DFT results

We ran HSE06//r²SCAN+rVV10 on the removal of one surface atom as CO2(g) on diamond(100)-(2×1), with one H on each dimer atom, after adsorbing 15.8 O per nm² (1.01 nm² cell) (remark: not checked against measurements; an upper bound) and found that its minimum removal energy over the sites sampled, any ligands coming from the surface is 2.97 eV.